Simulation summary

| compound | space group | case | functional | remark | result |
|---|---|---|---|---|---|
| ZrNiSi2 | P4/mmm, tetragonal | - | LAK | - | formation energy from the elements -0.3 eV/atom |
| Tl2O | - | 2D slab | HSE06@PBE | - | theoretical E_gap 1.5 eV |
| Sr2MgWO6 | I4/m, tetragonal | +2% biaxial strain in the (001) plane | PET-OMat-S (machine-learned potential) | - | E_strain 6.635 meV per atom; mean in-plane stress (negative in compression) 3.984 GPa |
| SnSiO4 | P2, monoclinic | -2% uniaxial strain along [010] | PET-OMat-S (machine-learned potential) | - | mean atomic volume 15 Å³ per atom |
| NaLiMn3O6 | C2, monoclinic | - | DFT (PBEsol) | - | lowest zone-center optical phonon frequency (negative if imaginary) 128.4 cm-1 |
| InGa3Te2Se2 | P3m1, trigonal | -1% biaxial strain in the (0001) plane | PBE+D3(BJ) | - | orientationally averaged effective hole mass (harmonic average) 0.147 mₑ; E_strain 1.716 meV per atom; mean in-plane stress (negative in compression) -0.902 GPa |
| Ge2Ga2Se5 | P-3m1, trigonal | - | DFT-LDA | doubtful: it includes the strain energy of another functional's geometry | formation energy from the elements -0.3 eV/atom |
| SrMgSe2 | R-3m, rhombohedral | - | PBEsol+D3 | - | formation energy from the elements -1.7 eV/atom |